{"formula": "hydroxylated monoclinic HfO2(-111) surface with 2.3 terminal and 2.3 bridging OH groups per nm²", "case": "reaction O-[C3H9Si]* + MoO2Cl2 → O-MoOCl2(O[C3H9Si])* at a full inhibitor layer of (dimethylamino)trimethylsilane (bound by SiMe3(NMe2) + H* → SiC3H9* + C2H7N; 3.1 per nm²), less one molecule per cell,, supercell area of 1.31 nm²", "xc": "rev-vdW-DF2//r2SCAN+rVV10", "remark": "not checked against measurements; the reference layer relaxed to a lower form", "reaction energy (from the separated reactants to the adsorbed products) [eV]": -1.73}